PET-OMat-S (machine-learned potential) predicts that Mg6FePd5In2 in C2/m (middle pair) has a defect pairing energy (negative when pairing is favourable) of 0.067 eV.

r2SCAN gives orthorhombic Ir$_{4}$NbSn$_{7}$ in No. 71 (near configuration) (remark: doubtful) a defect pairing energy (negative when pairing is favourable) of 0.229 eV.

PET-OMat-S (machine-learned potential) predicts that rhombohedral Ta$_{7}$Nb$_{7}$V$_{7}$C$_{12}$P$_{2}$ in No. 146 (two solute atoms far from each other) has a defect pairing energy (negative when pairing is favourable) of -0.428 eV.

r2SCAN-L gives monoclinic Sr$_{3}$V$_{2}$AsO$_{7}$ in No. 8 (near configuration) (remark: doubtful: it includes the strain energy of another functional's geometry) a defect pairing energy (negative when pairing is favourable) of -2.245 eV.

LDA predicts that triclinic La$_{26}$As$_{13}$Te$_{11}$Br$_{2}$ in No. 1 (two solute atoms far from each other) (remark: doubtful: it includes the strain energy of another functional's geometry) has a defect pairing energy (negative when pairing is favourable) of 0.020 eV.

LDA gives GaAl3B4CN7 in P1 (close pair) (remark: doubtful: it includes the strain energy of another functional's geometry) a defect pairing energy (negative when pairing is favourable) of -3.230 eV.

r2SCAN gives monoclinic Fe$_{8}$NiGa$_{3}$ in No. 5 (two solute atoms far from each other) (remark: doubtful: the cells may differ in a second way, such as a distortion that only some of them made, so their differences needn't come from the stated change) a defect pairing energy (negative when pairing is favourable) of 0.031 eV.

HSE06 predicts that monoclinic Mg$_{6}$Cd$_{15}$Sb$_{2}$Te$_{19}$ in No. 8 (near configuration) (remark: doubtful: it includes the strain energy of another functional's geometry) has a defect pairing energy (negative when pairing is favourable) of -0.819 eV.

PBEsol gives triclinic YZr$_{5}$Ti$_{6}$Ir$_{6}$ in No. 2 (two solute atoms far from each other) (remark: doubtful: the cell, or its vacuum, may be too small for this result) a defect pairing energy (negative when pairing is favourable) of 0.006 eV.

HSE06 predicts that triclinic Pb$_{6}$SnPTe$_{6}$ in No. 1 (two solute atoms far from each other) (remark: doubtful: it includes the strain energy of another functional's geometry) has a defect pairing energy (negative when pairing is favourable) of -0.019 eV.

PET-OMat-S+D3(BJ) (machine-learned potential) predicts that triclinic Zn$_{8}$AgSe$_{9}$ in No. 1 (near configuration) has a defect pairing energy (negative when pairing is favourable) of 0.478 eV.

HISS gives orthorhombic Sr$_{2}$TaNb$_{4}$CO$_{8}$ in No. 42 (intermediate pair configuration) (remark: doubtful: it includes the strain energy of another functional's geometry) a defect pairing energy (negative when pairing is favourable) of 0.525 eV.

PET-MAD-S 1.6 (machine-learned potential) predicts that Ti6RuSi11 in P1 (middle pair) has a defect pairing energy (negative when pairing is favourable) of -0.409 eV.

HSE06 predicts that Ba7LaBi2Se4 in P1 (far pair) (remark: doubtful: it includes the strain energy of another functional's geometry) has a defect pairing energy (negative when pairing is favourable) of -0.110 eV.

r2SCAN predicts that Pt3BSi8P6 in P1 (close pair) (remark: doubtful) has a defect pairing energy (negative when pairing is favourable) of -0.009 eV.

GFN1-xTB (tight binding) gives orthorhombic In$_{2}$B$_{25}$P$_{27}$ in No. 44 (near configuration) a defect pairing energy (negative when pairing is favourable) of -0.406 eV.

HSE03 predicts that orthorhombic Mn$_{4}$BeSn$_{7}$ in No. 71 (intermediate pair configuration) (remark: doubtful: it includes the strain energy of another functional's geometry) has a defect pairing energy (negative when pairing is favourable) of -0.419 eV.

PBEsol gives Ga13Pb2Al10N25 in P1 (far pair) (remark: doubtful: the reference from which the result counts may be unsound) a defect pairing energy (negative when pairing is favourable) of -0.294 eV.

PBEsol predicts that orthorhombic Cd$_{25}$Fe$_{2}$S$_{27}$ in No. 44 (near configuration) (remark: doubtful) has a defect pairing energy (negative when pairing is favourable) of 0.097 eV.

LDA predicts that tetragonal YSc$_{6}$Se$_{7}$S in No. 115 (intermediate pair configuration) (remark: doubtful: it includes the strain energy of another functional's geometry) has a defect pairing energy (negative when pairing is favourable) of 0.244 eV.

PBEsol gives trigonal ordered Zn$_{0.9375}$Cd$_{0.0625}$S$_{0.625}$Te$_{0.375}$ in No. 156 (two solute atoms far from each other) a defect pairing energy (negative when pairing is favourable) of -0.042 eV.

MACE-MPA-0 (machine-learned potential) predicts that Mg6La3Zn3AsP8 in P-62m (middle pair) has a defect pairing energy (negative when pairing is favourable) of 0.032 eV.

r2SCAN+rVV10 predicts that triclinic Se$_{18}$S$_{8}$I in No. 1 (two solute atoms far from each other) (remark: doubtful: it includes the strain energy of another functional's geometry) has a defect pairing energy (negative when pairing is favourable) of -0.264 eV.

PET-OMat-S (machine-learned potential) gives tetragonal Mg$_{2}$CuPt$_{11}$Ga$_{2}$ in No. 107 (intermediate pair configuration) a defect pairing energy (negative when pairing is favourable) of -0.356 eV.

LDA gives monoclinic InGa$_{5}$AlSb$_{7}$ in No. 8 (near configuration) (remark: doubtful: it includes the strain energy of another functional's geometry) a defect pairing energy (negative when pairing is favourable) of -0.021 eV.

r2SCAN+SOC gives Ba3Ti3PO8 in P1 (far pair) (remark: doubtful: it includes the strain energy of another functional's geometry) a defect pairing energy (negative when pairing is favourable) of -1.664 eV.

OFR2 predicts that orthorhombic Ti$_{9}$Fe$_{2}$Au$_{16}$ in No. 44 (intermediate pair configuration) (remark: doubtful: it includes the strain energy of another functional's geometry) has a defect pairing energy (negative when pairing is favourable) of 0.175 eV.

HSE06 gives FeW7B4 in Imma (middle pair) (remark: doubtful: it includes the strain energy of another functional's geometry) a defect pairing energy (negative when pairing is favourable) of 0.150 eV.

PBEsol gives monoclinic Pd$_{7}$AuIn$_{4}$ in No. 8 (intermediate pair configuration) (remark: doubtful: the reference from which the result counts may be unsound) a defect pairing energy (negative when pairing is favourable) of 0.063 eV.

r2SCAN predicts that monoclinic Zn$_{2}$Pt$_{19}$Ag$_{15}$ in No. 8 (two solute atoms far from each other) (remark: doubtful: the cell, or its vacuum, may be too small for this result) has a defect pairing energy (negative when pairing is favourable) of -0.204 eV.

PBEsol gives monoclinic Li$_{5}$PbNb$_{2}$O$_{8}$ in No. 3 (intermediate pair configuration) (remark: doubtful: the cell, or its vacuum, may be too small for this result) a defect pairing energy (negative when pairing is favourable) of -0.985 eV.

r2SCAN+D4 predicts that Rb3Ag3SbSe8 in P1 (close pair) (remark: doubtful: the reference from which the result counts may be unsound) has a defect pairing energy (negative when pairing is favourable) of 0.653 eV.